DFT results

Calculations on the sodium lithium oxide NaLi₂O₃ in R32, rhombohedral with r2SCAN+D3(BJ)-ATM (remark: doubtful: the cell and its end members may not have kept one structure) yield an energy of mixing from LiO and NaO in the P-6m2 structure of 114.6 meV/atom.
With RPA@r2SCAN, we obtain for the sodium lithium oxide Na₅LiO₆ in R32, rhombohedral (remark: doubtful: the cell and its end members may not have kept one structure) an energy of mixing from LiO and NaO in the P-6m2 structure of 63.17 meV/atom.